Computed values

Compound, Case, Method, Remark, Initial-state Ga 1s binding-energy shift (relative to its element's mean in the defect-free film) [eV], Initial-state Ga 1s binding-energy shift (relative to the same atom without the defect) [eV]
amorphous InGaZnO4 of low density (5.24 g/cm³), "Ga atom (bonded to 4 O; 2.75 Å from the defect) at an O vacancy (charge 0; the missing O was bonded to 2 Ga and 1 Zn; nearest metals Zn at 1.4 Å, Ga at 1.7 Å, Ga at 2.8 Å, Ga at 3.6 Å and In at 3.7 Å)", r2SCAN, not checked against measurements; a learned potential made the glass; with the core hole its sign may differ, 0.36, 0.23